We ran r2SCAN meta-GGA on the (100) surface of TiCo2Al (Imm2) (9.2 Å film) (remark: doubtful: a missing or small moment may come from starting with too little spin, or none) and found that its density of states N(E) averaged over approximately E_F ± 0.2 eV is 0.935 states/eV per atom.